At the PET-OMat-S (machine-learned potential) level, NbBSi2 (R3m, #160) (remark: doubtful: it relaxed to a cell whose proportions differ from the given one's by over 8%) shows a minimum optical phonon frequency ω_min at the Γ point (imaginary modes negative) of 154.9 cm⁻¹. Measurements on MgF2 (P42/mnm) find a refractive index of 1.38 (at 500 nm). Measurements on MgF2 (rutile, P42/mnm) find an electronic permittivity of 1.91. According to DFT (PBE), MgF2 (Pbcn, #60) has a minimum optical phonon frequency ω_min at the Γ point (imaginary modes negative) of 142.6 cm⁻¹, an orientationally averaged electronic relative permittivity εr,∞ of 1.986 and a polarization-averaged long-wavelength refractive index of 1.409. According to DFT (PBEsol), CuZnO2 (P-4m2) has a minimum optical phonon frequency ω_min at the Γ point (imaginary modes negative) of 104.2 cm⁻¹. At the PET-OMat-S (machine-learned potential) level, NiFeC2O6 (R-3, #148) (remark: not the ground state) shows a minimum optical phonon frequency ω_min at the Γ point (imaginary modes negative) of 191.5 cm⁻¹. At the DFT (PBEsol) level, a 2D slab of VSe2 shows a minimum optical phonon frequency ω_min at the Γ point (imaginary modes negative) of 144.6 cm⁻¹. According to DFT (PBEsol), AlGaSb2 (P3m1, #156) (-1.5% biaxial strain in the (10-10) plane, other dimensions held) has a minimum optical phonon frequency ω_min at the Γ point (imaginary modes negative) of 29.85 cm⁻¹. At the DFT-LDA level, a 2D slab of TlI shows a minimum optical phonon frequency ω_min at the Γ point (imaginary modes negative) of 20.37 cm⁻¹. According to MACE-MPA-0 (machine-learned potential), Pb3GeTeSe3 (Cm, #8) has a minimum optical phonon frequency ω_min at the Γ point (imaginary modes negative) of 16.18 cm⁻¹. At the DFT (PBEsol) level, a 2D slab of TaS2 shows a minimum optical phonon frequency ω_min at the Γ point (imaginary modes negative) of 226.5 cm⁻¹. At the MACE-MPA-0 (machine-learned potential) level, a 2D slab of MoSeTe (+1.2% biaxial strain in its plane) shows a minimum optical phonon frequency ω_min at the Γ point (imaginary modes negative) of 126.3 cm⁻¹. At the SevenNet-0 (machine-learned potential) level, Mo3WN4 (P-6m2, #187) shows a minimum optical phonon frequency ω_min at the Γ point (imaginary modes negative) of 52.55 cm⁻¹. At the DFT (PBEsol) level, MoNb (R-3m, #166) shows a minimum optical phonon frequency ω_min at the Γ point (imaginary modes negative) of 173.4 cm⁻¹. At the DFT (PBEsol) level, ZnMn2Ni (P4/mmm, #123) shows a minimum optical phonon frequency ω_min at the Γ point (imaginary modes negative) of 58.23 cm⁻¹. According to PBE+D3(BJ), Li2ClF (P4/mmm, #123) (remark: doubtful) has a minimum optical phonon frequency ω_min at the Γ point (imaginary modes negative) of -217.4 cm⁻¹. According to PET-OMat-S (machine-learned potential), CdMgNF (P3m1, #156) (+3% biaxial strain in the (0001) plane, other dimensions held) has a minimum optical phonon frequency ω_min at the Γ point (imaginary modes negative) of 69.76 cm⁻¹. According to PW91, AlInAsSb (Pmm2, #25) (+2.4% biaxial strain in the (001) plane) has a minimum optical phonon frequency ω_min at the Γ point (imaginary modes negative) of 60.12 cm⁻¹. Experiment gives BaBr2 (Pnma) at ambient pressure a refractive index of 1.75 (at 589 nm, 298 K). According to DFT (PBEsol), orthorhombic BaBr2 (at 2 GPa) has a minimum optical phonon frequency ω_min at the Γ point (imaginary modes negative) of 37.38 cm⁻¹, an orientationally averaged electronic relative permittivity εr,∞ of 4.025 and a polarization-averaged long-wavelength refractive index of 2.006. At the DFT (PBE) level, HgPbSe2 (P3m1) shows a minimum optical phonon frequency ω_min at the Γ point (imaginary modes negative) of 15.18 cm⁻¹. At the MACE-MPA-0 (machine-learned potential) level, Pb5SSe4 (I4/mmm, #139) shows a minimum optical phonon frequency ω_min at the Γ point (imaginary modes negative) of -51.23 cm⁻¹. According to DFT (PBEsol), wurtzite CdO (+3% biaxial strain in the (11-20) plane) has a minimum optical phonon frequency ω_min at the Γ point (imaginary modes negative) of 50.47 cm⁻¹. According to PET-OMat-S+D3(BJ) (machine-learned potential), rhombohedral Sb2Se3 has a minimum optical phonon frequency ω_min at the Γ point (imaginary modes negative) of 54.91 cm⁻¹. According to DFT (PBE), Zn3CdS4 (P3m1, #156) (+1.6% uniaxial strain along [0001]) has a minimum optical phonon frequency ω_min at the Γ point (imaginary modes negative) of 43.69 cm⁻¹ and an orientationally averaged electronic relative permittivity εr,∞ of 6.008. According to PET-MAD-S 1.6 (machine-learned potential), TlCsI2 (P-3m1, #164) has a minimum optical phonon frequency ω_min at the Γ point (imaginary modes negative) of 30.59 cm⁻¹. According to DFT-LDA, a 2D slab of GeI2 has a minimum optical phonon frequency ω_min at the Γ point (imaginary modes negative) of 86.69 cm⁻¹. At the PET-OMat-S+D3(BJ) (machine-learned potential) level, HfZrSe4 (C2/m) (+1% biaxial strain in the (100) plane) shows a minimum optical phonon frequency ω_min at the Γ point (imaginary modes negative) of 61.35 cm⁻¹. At the PBE+U level, TiZr2SiO8 (Cmm2) shows a minimum optical phonon frequency ω_min at the Γ point (imaginary modes negative) of -65.35 cm⁻¹. At the MACE-MPA-0 (machine-learned potential) level, Ba2SrZr3O9 (P-3m1) shows a minimum optical phonon frequency ω_min at the Γ point (imaginary modes negative) of -106.8 cm⁻¹. At the PET-OMat-S+D3(BJ) (machine-learned potential) level, GaSrGeH (P3m1, #156) shows a minimum optical phonon frequency ω_min at the Γ point (imaginary modes negative) of 125.0 cm⁻¹. According to MACE-MPA-0+D3(BJ) (machine-learned potential), AlBNAs (P-6m2) (remark: doubtful: it relaxed to a cell whose proportions differ from the given one's by over 8%) has a minimum optical phonon frequency ω_min at the Γ point (imaginary modes negative) of -275.8 cm⁻¹. According to SevenNet-l3i5 (machine-learned potential), RhCo (P-6m2) has a minimum optical phonon frequency ω_min at the Γ point (imaginary modes negative) of 138.3 cm⁻¹. According to WC, NbP (I41md, #109) (-3% uniaxial strain along [110]) has a minimum optical phonon frequency ω_min at the Γ point (imaginary modes negative) of 185.8 cm⁻¹. According to PET-OMat-S (machine-learned potential), CuCoNiAl3 (P3m1) has a minimum optical phonon frequency ω_min at the Γ point (imaginary modes negative) of 121.2 cm⁻¹.